Compound & Space group & Case & Functional & Remark & Result \\
\hline
RuTi intermetallic & Pm-3m & rhenium diffusing by the vacancy mechanism, replacing titanium, with a titanium-site vacancy as its partner & PBEsol on r2SCAN geometries & not checked against measurements; may not be converged with the cell's size & vacancy–solute binding energy, positive for attraction 0.24 eV \\
wurtzite AlN & P63mc & Cr on Al's site, charge -2, spin 5/2, about C3v symmetry & PBEsol on HSE06 geometries & - & spin population summed over all Al atoms 0.46 electrons; spin population summed over all Cr atoms 4.00 electrons; spin population summed over all N atoms 0.54 electrons \\